Calculated properties

r2SCAN+rVV10 run on RbNaTlBi [R3m] finished: distance to the next valence band = 0.47 eV
DFT-r2SCAN run on IrMg2 [Cmcm] finished: mean Bader basin volume (Mg) = 5.7 Å³, mean Bader basin volume (Ir) = 36.7 Å³